Calculated properties

HSE06 predicts that GeSbSe (Pnna, orthorhombic) has an electronic permittivity of 9.79, a refractive index of 3.13, a birefringence of 0.322, a reflectance below the gap of 0.266 and an electronic polarisability of 15.8 Å³ per formula unit.
HSE06 gives BaU2O7 (I41/amd) an electronic permittivity of 3.90, a refractive index of 1.97, a birefringence of 0.265, a reflectance below the gap of 0.107 and an electronic polarisability of 18.0 Å³ per formula unit.
r2SCAN and HSE06 predicts that sodium trifluorocuprate (P2₁/c, monoclinic) has an electronic permittivity of 2.22, an ionic permittivity of 4.06, a refractive index of 1.49, a birefringence of 0.029, a reflectance below the gap of 0.039 and an electronic polarisability of 4.02 Å³ per formula unit.
r2SCAN+rVV10 and HSE06 predicts that potassium hexaiodotechnetate (P2₁/c, monoclinic) has an electronic permittivity of 4.74, an ionic permittivity of 2.46, a refractive index of 2.18, a birefringence of 0.005, a reflectance below the gap of 0.137 and an electronic polarisability of 45.5 Å³ per formula unit.
r2SCAN and HSE06 predicts that NaMnSb (P4/nmm) has an electronic permittivity of 8.44, an ionic permittivity of 4.01, a refractive index of 2.91, a birefringence of 0.387, a reflectance below the gap of 0.238 and an electronic polarisability of 12.6 Å³ per formula unit.
r2SCAN+U and HSE06 gives CaNi₂F₆ (P3̄1m, trigonal) an electronic permittivity of 2.21, an ionic permittivity of 3.34, a refractive index of 1.49, a birefringence of 0.036, a reflectance below the gap of 0.038 and an electronic polarisability of 7.83 Å³ per formula unit.
r2SCAN predicts that Ca₆N₂Se₃ (R3̄c, rhombohedral) has an electronic permittivity of 5.38, an ionic permittivity of 9.31, a refractive index of 2.32, a birefringence of 0.009, a reflectance below the gap of 0.158 and an electronic polarisability of 34.0 Å³ per formula unit.
r2SCAN predicts that Bi₂PdO₄ (P4/ncc, tetragonal) has an electronic permittivity of 6.57, an ionic permittivity of 12.0, a refractive index of 2.56, a birefringence of 0.037, a reflectance below the gap of 0.192 and an electronic polarisability of 17.3 Å³ per formula unit.